First-principles data

elementary step AlH(CH3)2* → Al(CH3)2* + H* at the Al/Sc-terminated (111) surface of Al3Sc by r²SCAN+rVV10//rev-vdW-DF2 (remark: the same calculation in rev-vdW-DF2 missed its lab check) -> activation energy from the adsorbed reactant 0.00 eV, saddle-point energy with respect to the gaseous reactant -1.81 eV
the reaction HCHO* → HCO* + H* on Mo(110) by rev-vdW-DF2 (remark: this method missed its lab check) -> activation energy from the adsorbed reactant 0.41 eV, saddle-point energy with respect to the gaseous reactant -1.98 eV